Calculated properties

Task: estimate the scalar-relativistic MP2 result for an isolated pair of neutral Na and Tl atoms (lowest electronic state found, relative to the separate atoms) (remark: not checked against measurements; lacks spin-orbit coupling, which matters here).
Answer: pair potential V(r) at r = 2.6 Å -0.182 eV and pair potential V(r) at r = 2.8 Å -0.473 eV

Task: estimate the r²SCAN result for Fe_Si in beta-Si3N4 in #176 (charge -1, 5 unpaired electrons).
Answer: Fe–N interatomic distance (4 closest N neighbours) 1.89 Å and spring constant along the Fe–N axis for each of the 4 nearest N atoms 12.8 eV/Å²

Q: What does PBE0-D3(BJ)//ωB97X-D3(BJ) give for the gas-phase dissociative electron attachment e⁻ + Hf(SiH3)(OMe)3 → Hf(SiH3)(OMe)2 + OCH3⁻ (remark: not checked against measurements)?
A: The thermochemical reaction threshold ΔE(0 K) is 3.87 eV.

Q: What does r2SCAN+rVV10 give for the reaction PH3(g) → PH2* + H* (dissociative adsorption) at the two atoms of one dimer (bare Si and bare Si) on clean Si(001)-2×1 with a single C atom immediately beneath the site (2.36 nm² cell)?
A: The transition-state interatomic distance of the P–Si bond made in the reaction is 2.29 Å, the transition-state interatomic distance of the H–Si bond made in the reaction is 2.15 Å, the transition-state interatomic distance of the P–H bond broken in the reaction is 1.54 Å and the lower bound on ν_imag at the transition state is 914 cm⁻¹.

Task: estimate the GGA-PBEsol result for one adsorbed Mo atom on an Pt(100) substrate (remark: the same calculation in r2SCAN+rVV10 missed its lab check on metal adatoms; the adatom is metastable, as it's lower once it enters or rearranges the surface).
Answer: E_ads (vs. isolated atom, negative = bound) -6.732 eV

Task: estimate the harmonic transition-state theory on r2SCAN+rVV10//rev-vdW-DF2 result for bond scission in adsorbed N2H4 to give 2 NH2* on Cu(111) (remark: the same calculation in rev-vdW-DF2 missed its lab check on barriers).
Answer: decadic logarithm of the forward rate coefficient in s⁻¹ at 200 °C 6.3, decadic logarithm of the forward rate coefficient in s⁻¹ at 300 °C 7.5, decadic logarithm of the forward rate coefficient in s⁻¹ at 400 °C 8.3, log₁₀(k_−1/s⁻¹), reverse step, per site with θ = 1 for each reacting adsorbate, T = 300 °C -3.3 and log10 of the reaction probability per gas-surface collision at 300 °C -0.4

Q: What does r2SCAN + Boltzmann transport give for LiC6 in #191 (remark: this method missed its lab check)?
A: The ρa(673 K), phonon-limited is 12.4 micro-ohm cm, the c-axis phonon-limited resistivity at 673 K is 84.5 micro-ohm cm and the directionally averaged electron-phonon resistivity at 673 K is 17.3 micro-ohm cm.

Q: What does PBEsol + non-self-consistent spin-orbit coupling on rescaled r2SCAN geometries give for a self-supporting film (orientation (10-10), thickness 1.27 nm) of TaN in #187 (10 atomic layers, unlike faces with the top one Ta-terminated, 300 K, current along [1-210]) (remark: not checked against measurements; a slightly lower magnetic state may exist)?
A: The ballistic conductance per unit width G/W is 8.32 G₀/nm, the conductance per unit cross-section in the ballistic limit is 0.509 ×10¹⁵ S/m², the specific ballistic conductance (G/A) divided by its bulk value is 26.8 and the (σ/τ)/(σ/τ)_bulk at equal constant τ is 27.2.

Task: estimate the binary-encounter-Bethe (BEB) theory on Hartree-Fock orbitals with an ωB97M-V threshold result for gaseous Rh(hfac)(C2H4) (name: (ethylene)(hexafluoroacetylacetonato)rhodium) (remark: not checked against measurements; Hartree-Fock's electronic state may differ from DFT's).
Answer: total electron impact ionisation cross-section at 70 eV 24.8 Å², total electron impact ionisation cross-section at 100 eV 25.8 Å², total electron impact ionisation cross-section at 200 eV 22.6 Å², total electron impact ionisation cross-section at 500 eV 14.4 Å² and total electron impact ionisation cross-section at 1000 eV 9.07 Å²

Task: estimate the PBE0-D3(BJ)//ωB97X-D3(BJ) result for the gas-phase dissociative electron attachment e⁻ + Mo(MeCp)(CO)2(NO) → Mo(MeCp)(CO)2⁻ + NO (remark: not checked against measurements).
Answer: thermochemical reaction threshold ΔE(0 K) 1.90 eV

Q: What does HSE give for O_i in corundum (Al2O3) (net spin 2 μB at charge +2 and 1 μB at charge +1) (remark: the same atoms are lower as another defect; the spin is unsure; from an extrapolated curve; such barriers missed their lab check, and real ones can be far lower)?
A: The activation barrier for capture of a hole at charge +1, Marcus model is 0.28 eV.

Q: What does PBEsol on HSE06 geometries give for interstitial Ti in monoclinic HfO2 in P21/c (charge -1, spin 1/2, about C1 symmetry, nucleus: Hf with 7 O at 2.10 to 2.30 Å and 1 Ti at 2.51 Å, 2.51 Å from the atom with the most spin) (remark: hardly checked against measurements for such a metal; the orbital term is left out, and may be large; the isotropic part lacks core polarization)?
A: The ¹⁷⁷Hf isotropic hyperfine parameter a_iso is -3.72 MHz and the axial part (A∥ − A_iso)/2 of the ¹⁷⁷Hf hyperfine tensor is 3.12 MHz.

Task: estimate the r2SCAN+rVV10 result for a free-standing (010) film of 6 cation layers cut from polar orthorhombic (Pca21) Hf0.5Zr0.5O2 (polar axis c, Hf and Zr in alternate planes, with 1 HF taken up on each face per 27 Å² cell) (remark: not checked against measurements).
Answer: average cation–F bond length for surface F coordinated to 1 cation 1.97 Å, average Bader charge of surface F bonded to 1 cation -0.73 e, average metal–oxygen bond distance for surface O bonded to 2 cations 1.96 Å, mean net Bader charge of surface O coordinated to 2 metal atoms -1.21 e, average metal–oxygen bond distance for surface O bonded to 4 cations 2.21 Å and mean net Bader charge of surface O coordinated to 4 metal atoms -1.36 e

Q: What does CCSD(T)//ωB97X-D3(BJ) give for the gas-phase ion-pair formation e⁻ + HfOCl2 → HfOCl⁺ + Cl⁻ + e⁻ (remark: not checked against measurements)?
A: The thermochemical reaction threshold ΔE(0 K) is 9.06 eV.

Task: estimate the B2GP-PLYP-D3(BJ)//ωB97X-D3(BJ) result for the gas-phase dissociative ionization e⁻ + WPhCl5 → WCl5 + Ph⁺ + 2 e⁻ (remark: not checked against measurements).
Answer: thermochemical reaction threshold ΔE(0 K) 9.99 eV

Q: What does rev-vdW-DF2 give for cyclo[C(CH2CH3)(SiCl3)CHCHCHCH] on the Ni termination of δ-Ni2Si(100) (cell axes b < a < c) (remark: this method missed its lab check)?
A: The energy of adsorption (negative = exothermic) is -2.03 eV and the formation energy relative to CH4(g), SiH4(g), HCl(g) and H2(g) is 2.62 eV.

Q: What does r²SCAN give for vacancy-compensated Mg-doped HfO2 in the antipolar Pbca structure, 3.12% Mg on cation sites, 1.56% V_O on O sites (stress-free, one quasi-random Hf31MgO63 cell) (remark: not checked against measurements)?
A: The computed VBM–CBM gap (counting any defect levels) is 4.40 eV.

Task: estimate the transition-state theory on r2SCAN+rVV10 (no better than guessing on published processes) result for the initial uptake of (2,4-dimethylpentadienyl)(ethylcyclopentadienyl)ruthenium after the inhibitor butanal (100 Pa; a full layer wherever it stays) on bare Ru(0001) vs. methylated a-SiO2 as a SiOCH model (2.8 nm⁻² Si-CH3, 1.4 nm⁻² OH) (precursor at 10 Pa) (remark: this method missed its lab check on sticking probabilities; first steps on ideal surfaces, not a film's selectivity; one patch of a glass that a learned potential made; the slab may have a lower form; this approach missed its lab check on selectivity; uptake on Ru(0001) may be too high; uptake on SiOCH may be too low).
Answer: log10 of the ratio of the uptake rate on Ru(0001) to that on SiOCH at 250 °C 1.2 and log10 of the ratio of the uptake rate on Ru(0001) to that on SiOCH at 350 °C 0.5

Task: estimate the PBEsol on HSE06 geometries result for W_In-Vac_In in InGaZnO4 in #10 (Ga and Zn ordered in rows, charge +2, spin 1, on the In site with 6 O at a mean 2.19 Å and the In site with 6 O at a mean 2.19 Å, about C2 symmetry, nucleus: W with 6 O at 1.80 to 2.07 Å, part of the defect, 5.2 Å from the atom with the most spin) (remark: transition-metal guests' couplings missed their lab check; the isotropic part lacks core polarization).
Answer: ¹⁸³W anisotropic HFCC (A∥ − A_iso)/2 0.01 MHz

Task: estimate the CCSD(T)//PBE0-D3(BJ) result for the gas-phase reaction Ir(MeCp)(cod) → Ir(cod) + MeCp (cod: 1,5-cyclooctadiene) (remark: not checked against measurements).
Answer: BDE_298 481.8 kJ/mol

Task: estimate the rev-vdW-DF2 result for Al(acac)(CH3) adsorbed on Mo(321) (acac: acetylacetonate).
Answer: longest C-O bond length in the adsorbate 1.43 Å

Q: What does harmonic transition-state theory on optB88-vdW//rev-vdW-DF2 give for cleavage of chlorine from surface-bound SiCl4, with SiCl3 and Cl both staying adsorbed, on C54-TiSi2(111) terminated by silicon (remark: the same calculation in rev-vdW-DF2 missed its lab check on barriers)?
A: The decadic logarithm of the forward rate coefficient in s⁻¹ at 200 °C is 5.5, the decadic logarithm of the forward rate coefficient in s⁻¹ at 300 °C is 6.7, the decadic logarithm of the forward rate coefficient in s⁻¹ at 400 °C is 7.6, the log₁₀(k_−1/s⁻¹), reverse step, per site with θ = 1 for each reacting adsorbate, T = 300 °C is 0.8 and the log10 of the reaction probability per gas-surface collision at 300 °C is -5.1.

Task: estimate the r2SCAN+rVV10//rev-vdW-DF2 result for the reaction 2 CoCp(CO)2(g) + 9 AlH3(N(CH3)3)(g) → Co2Al9(s) + 2 CpH(g) + 9 N(CH3)3(g) + 4 CO(g) + 25/2 H2(g) (remark: this method missed its lab check, putting depositions too far uphill).
Answer: ZPE-uncorrected reaction energy (electronic energies only) 0.54 eV, Gibbs free energy of reaction at 200 °C and 1 bar partial pressure of each gas -9.75 eV, Gibbs free energy of reaction at 300 °C and 1 bar partial pressure of each gas -11.76 eV and Gibbs free energy of reaction at 400 °C and 1 bar partial pressure of each gas -13.76 eV

Task: estimate the rev-vdW-DF2 result for MoOI3 adsorbed on Si-terminated hexagonal MoSi2(10-11) (remark: the surface itself rearranges).
Answer: Mo–O bond length in the adsorbate 2.03 Å

Q: What does HSE06 (relaxed in HSE06) give for interstitial hydrogen in amorphous gallium zinc oxide (Ga:Zn = 1:5) (150-atom sample no. 3, Fermi level at the conduction band minimum, against ½H2) (remark: a learned potential made the glass; the activation energy is too high, to judge by measurements)?
A: The E_form,min + E_mig (long-range), charge +1 is 0.39 eV.

Q: What does r²SCAN give for the Al vacancy on the Al termination of I4/mmm-phase Al4Ca(112) (ideal cut, lowest-energy termination) (remark: not checked against measurements; uses lower magnetic states in which it wasn't relaxed)?
A: The effective formation energy E_f,eff at T = 300 °C, referenced to the stoichiometric bulk is 0.87 eV.

Task: estimate the LAK ΔSCF on r2SCAN geometries result for an In atom (with a share of the trapped electrons; neighbours O at 2.08, 2.16 and 2.20 Å; nearest metal Zn at 2.57 Å; 4.0 Å from the defect) at interstitial H (charge -1; as a hydroxyl; nearest metals Zn at 2.2 Å, Zn at 2.3 Å, Zn at 2.4 Å, Zn at 2.6 Å and In at 2.8 Å) in a-InZnO (In:Zn = 1:3) (remark: not checked against measurements; a learned potential made the glass; it may ionize in a larger cell; metals trap two of the electrons, and in HSE06 such forms are almost never as stable as charge +1; without the cell's charged background, about 0.2 eV higher per unit of positive charge).
Answer: ΔEB(In 3d) with respect to the pristine-film In average -0.52 eV

Q: What does r2SCAN on r2SCAN+rVV10 geometries give for an O atom (in OS; bonded to S) of reacted SOCl2 (split into OS (on Rh) and 2 × Cl (on Rh)) on Rh(111) (clean surface) (coverage 1.01 per nm²) (remark: other products may be lower)?
A: The atoms-in-molecules (AIM) charge on O in the ground state is -1.14 e, the Bader charge of O with the core hole (hole charge included) is -0.76 e and the adsorbate Bader electron gain in the core-hole state (overstates charge transfer) is 0.97.

Task: estimate the r2SCAN+rVV10 result for a surface N atom (bonded to 5 Ti, and to Zr of the adsorbate; 0.1 Å above the adsorbate-free surface's top heavy atom) beside intact adsorbed ZrCl4 on clean TiN(100) (coverage 0.86 per nm²).
Answer: minimum N–Ti bond length 2.07 Å, longest N–Ti bond length 2.21 Å and nitrogen–zirconium bond distance to the adsorbate 2.07 Å

Q: What does r2SCAN+rVV10 give for monoclinic Hf0.5Zr0.5O2, space group P21/c, doped with aluminum (6.25% of cation sites) and containing 1.56% compensating oxygen vacancies (clamped to the polar phase's (001) plane at 0% biaxial strain, in its own lowest orientation, one quasi-random Hf15Zr15Al2O63 cell)?
A: The ⟨Z*⟩ of Al is 3.34 e, the ⟨Z*⟩ of Hf is 5.11 e, the ⟨Z*⟩ of Zr is 5.20 e and the ⟨Z*⟩ of O is -2.56 e.

Task: estimate the r2SCAN+rVV10 result for the reaction Ru(tmm)(CO)3 → Ru(tmm)(CO)2* + CO* (Ru(tmm)(CO)3 = tricarbonyl(trimethylenemethane)ruthenium) at a full inhibitor layer of (dimethylamino)trimethylsilane (bound by SiMe3(NMe2) → SiC5H14N* + ½ H2; 1.9 per nm²) on bare Ru(0001) (1.57 nm² cell) (remark: not checked against measurements; the inhibitors move aside, over an unknown barrier; the top may be a constrained point on the way into the layer).
Answer: ΔETS (vs. separated reactants) 0.61 eV and change in transition-state energy due to the inhibitor (inhibited − uninhibited, most favorable site on each) 4.55 eV

Q: What does HSE06+rVV10 on r2SCAN+rVV10 geometries give for single Rh atom on defective monolayer h-BN (free-standing, 4-atom vacancy: one N and its three first neighbours) (where it lands, in a periodic sheet of 68 atoms)?
A: The E_HOMO − E_vac (atom side) is -6.46 eV and the LUMO energy relative to the vacuum level on the atom's side is -4.76 eV.